First-principles data

the cesium hafnium oxide Cs2HfO3 (No. 63) was studied in r2SCAN, where its r2SCAN electronic dielectric constant equals 3.28.
Within r2SCAN, ZnAlAsSe (No. 160) is found to have a r2SCAN electronic dielectric constant of 7.28.
the lanthanum protactinium oxide LaPaO4 (No. 141) was studied in r2SCAN, where its r2SCAN electronic dielectric constant equals 5.17.
MgHfSb2O8 (No. 65) was studied in r2SCAN, where its r2SCAN electronic dielectric constant equals 3.93.
Within r2SCAN, Mg2Sn(CN2)N2 (P-3m1) is found to have a r2SCAN electronic dielectric constant of 4.75.
Within r2SCAN, Tl2Ba2Mg11Sb2F34 (No. 2) is found to have a r2SCAN electronic dielectric constant of 2.38.
Sb(BO3)(TeO3) (No. 143) was studied in r2SCAN, where its r2SCAN electronic dielectric constant equals 3.85.
the strontium protactinium phosphide Sr2PaP3 (No. 12) was studied in r2SCAN, where its r2SCAN electronic dielectric constant equals 10.17.